DFT results

Q: What does r2SCAN give for (100) cleavage with Ir replacing Cu atoms at the fracture plane in cubic Cu (Fm-3m, cubic) (3.92 Ir per nm² or 1 per 4 primitive cells of the plane, neutral cell, cut between atomic planes 1.79 Å apart) (remark: not checked against measurements)?
A: The W_sep(with Ir) − W_sep(pure) per Ir atom for rigid cleavage is 0.62 eV, the peak tensile stress in unrelaxed cleavage is 26.8 GPa and the relative change in cohesive strength (peak traction) vs. the pure crystal is 13.9 %.

Task: estimate the PBEsol on rescaled r2SCAN geometries result for (100) cleavage with Ir replacing Ti atoms at the fracture plane in cubic TiN (Fm-3m, cubic) (2.79 Ir per nm² or 1 per 4 primitive cells of the plane, neutral cell, cut between atomic planes 2.12 Å apart, with Ti and N outermost on both sides) (remark: not checked against measurements; may be of another magnetic state).
Answer: W_sep(with Ir) − W_sep(pure) per Ir atom for rigid cleavage -1.35 eV, peak cohesive stress in unrelaxed cleavage, approximated by the stress at r2SCAN's peak-stress opening 30.2 GPa and relative change in peak traction compared with the pure crystal, estimated at the r2SCAN peak opening -10.0 %